{"formula": "Y2Pd2Cu3", "sg": "C2/m", "case": "(100) surface, 13.3 Å film", "xc": "r2SCAN", "N(E) within ~0.2 eV of E_F [states/eV per atom]": 0.480}
{"formula": "SnTeS4", "case": "two-dimensional (2D) nanosheet", "xc": "LDA", "CBM depth below vacuum [eV]": 5.43}
{"formula": "ScIn2Hf4N7", "sg": "C2/m, monoclinic", "case": "Pb_In, 1 out of 4", "xc": "vdW-DF2", "N(E) within ~0.4 eV of E_F [states/eV per atom]": 0.198}
{"formula": "MgNi2Cu3", "sg": "R-3m, rhombohedral", "xc": "PBEsol", "lowest zone-center optical phonon frequency (negative if imaginary) [1/cm]": 100.3}
{"formula": "ordered Hf1.5Zr0.5CN", "sg": "C2/m, monoclinic", "case": "(010) slab, 8.1 Å thick", "xc": "TM", "electron work function [eV]": 3.21}
{"formula": "MnPt6Ni5", "sg": "P2/m, monoclinic", "case": "(001) slab, 19.4 Å thick", "xc": "HSE06", "remark": "doubtful: it includes the strain energy of another functional's geometry", "E_surf [J/m^2]": 1.41}
{"formula": "Cd2Zn5S6Te", "sg": "R3m, rhombohedral", "case": "Cu_i⁰, 42 atoms per supercell", "xc": "r2SCAN", "computed maximum bandgap in the neighbourhood of the Fermi energy [eV]": 0.871, "computed gap between the highest occupied and lowest unoccupied levels [eV]": 0.000}
{"formula": "InGa7N7As", "sg": "Pm, monoclinic", "case": "V_N⁰ (site 6 of 7), 32 atoms per supercell", "xc": "PBEsol", "N(E) within ~0.4 eV of E_F [states/eV per atom]": 0.084}
{"formula": "SrSc2O4", "sg": "Cmcm", "case": "Pb substituting for Sc, 1 in 12", "xc": "HSE06", "lattice constant a [angstrom]": 3.205, "lattice parameter b [angstrom]": 10.51, "c lattice constant [angstrom]": 10.65, "doped-site bond distance d_avg, averaged over the 6 nearest neighbours [angstrom]": 2.322, "change in average atomic volume [%]": 2.204}
{"formula": "Pt2PdGe", "sg": "Fmmm", "case": "neutral Ge-on-Pd antisite, 32-atom cell, from the pure elements", "xc": "optB88-vdW", "remark": "doubtful: it includes the strain energy of another functional's geometry", "ΔE_f [eV]": 1.85}
{"formula": "Ti2BN", "sg": "Cmcm, orthorhombic", "case": "B_N⁰, 32-atom host supercell, chemical potentials taken from the elemental phases", "xc": "N12", "remark": "doubtful: it includes the strain energy of another functional's geometry", "ΔE_f [eV]": 2.09}
{"formula": "Mg6Pt5Au", "sg": "P2/m, monoclinic", "case": "Ag_Mg (next to 2 Au, 4 Mg and 6 Pt), 1 out of 12", "xc": "PBEsol", "N(E) within ~0.4 eV of E_F [states/eV per atom]": 0.231}
{"formula": "ScNb2Rh9", "sg": "P4/mmm", "case": "Pt substituting for Rh (site 4 of 4), 2.78% Pt", "xc": "r2SCAN", "N(E) within ~0.4 eV of E_F [states/eV per atom]": 0.734}
{"formula": "Sr2AgCu3P4", "sg": "P-4m2, tetragonal", "case": "V_Cu⁰ (4-fold site), 30 atoms per supercell", "xc": "LDA", "N(E) within ~0.4 eV of E_F [states/eV per atom]": 0.383}
{"formula": "AgTlS", "sg": "Pnma, orthorhombic", "case": "(010) slab, 6.5 Å thick", "xc": "PBEsol", "computed E_g^dir [eV]": 1.013}
{"formula": "ordered PbS0.5Se0.375Te0.125", "sg": "P-1, triclinic", "case": "Se_S⁰ (site 2 of 2), 32-atom host supercell, chemical potentials taken from the elemental phases", "xc": "r2SCAN", "ΔE_f [eV]": 0.03}
{"formula": "CaY3Bi4", "sg": "P2/c, monoclinic", "case": "(110) slab, 11.2 Å thick", "xc": "optB88-vdW", "electron work function [eV]": 4.48}
{"formula": "La3RuTe2", "sg": "I4/mmm", "case": "Ba substituting for La (6-fold site), 1 in 15", "xc": "WC", "N(E) within ~0.4 eV of E_F [states/eV per atom]": 0.524}
{"formula": "ordered PbS0.5Se0.25Te0.25", "sg": "Pm, monoclinic", "case": "V_S⁰ (site 1 of 2), 32-atom host supercell, chemical potentials taken from the elemental phases", "xc": "rVV10", "ΔE_f [eV]": 2.55}
{"formula": "Cu2Bi5O12", "sg": "C2/m", "case": "neutral O vacancy (next to 2 Bi and 2 Cu), 38-atom cell", "xc": "PBEsol", "N(E) within ~0.4 eV of E_F [states/eV per atom]": 0.422, "spin polarization P close to the Fermi level [%]": -4.68, "total spin magnetic moment of the cell [μ_B]": 3.908, "largest single-site spin moment (m_max) [μ_B]": 0.800}
{"formula": "Sr2YRh4Sb3", "sg": "P-4m2, tetragonal", "case": "Sr_Rh⁰ (site 3 of 3), 30 atoms per supercell", "xc": "HSE06", "remark": "doubtful: the average over energy may be far from the value at the Fermi level itself, and can even change the other way", "N(E) within ~0.4 eV of E_F [states/eV per atom]": 0.414}
{"formula": "LiNbO2", "sg": "P63/mmc", "case": "Ir substituting for Li, 12.5% Ir", "xc": "r2SCAN", "lattice constant a [angstrom]": 2.918, "c lattice constant [angstrom]": 10.80, "doped-site bond distance d_avg, averaged over the 6 nearest neighbours [angstrom]": 2.301, "change in average atomic volume [%]": 4.586}
{"formula": "TiRu3Al2", "sg": "P4/mmm, tetragonal", "case": "Al_Ti⁰, 24-atom host supercell, chemical potentials taken from the elemental phases", "xc": "r2SCAN", "ΔE_f [eV]": 0.24}
{"formula": "TiHfPd6", "sg": "P4/mmm", "xc": "mBEEF", "computed band gap [eV]": 0.00}